With HSE06 hybrid DFT, we obtain for Zr<sub>2</sub>SrBaAs<sub>4</sub>O<sub>16</sub> in C2/m, No. 12 a density of 4.215 g/cm³, a mean distance to the nearest neighbour of 1.792 Å, a lattice constant a of 17.63 Å, a lattice constant b of 5.601 Å, a lattice constant c of 8.669 Å and a β of the conventional cell of 117.6 °. Calculations on the (110) surface of Cs2SeCl6 in Fm-3m (3.6 Å film) with DFT (PBEsol) yield a theoretical smallest direct gap of 3.162 eV.